* monoclinic Cu1 Ni1 Pt1 Te3(10-1) slab [No. 12], spin-unpolarized: r²SCAN+rVV10 E_vac − EF 4.74 eV
* monoclinic C16 Cr1 F48 S7 [No. 8]: r²SCAN+rVV10 V/N 13.1 Å³/atom